We ran LDA on LiZrIrSn (P-43m) and found that its DOS within ~0.4 eV of EF is 0.528 states/eV per atom.